PBEsol+DMFT run on tetragonal Fe4 Ni3 Pt1 (space group P4/mmm) finished: largest lasting moment of a d shell in the paramagnet = 2.354 μB, largest instantaneous moment of a d shell = 2.658 μB
r2SCAN run on cubic Ag1 Bi1 Sr2 (space group Fm-3m), (110) slab, 11.2 Å thick film finished: electron affinity = 2.79 eV
HSEsol+SOC run on orthorhombic Ba1 In2 Ir1 (space group Cmcm), (110) slab, 4.1 Å thick film finished: density of states within about 0.2 eV of the Fermi level = 0.401 states/eV per atom
r2SCAN+SOC run on tetragonal Cu1 Pt5 W4 (space group P4/mmm) finished: density of states within about 0.2 eV of the Fermi level = 0.592 states/eV per atom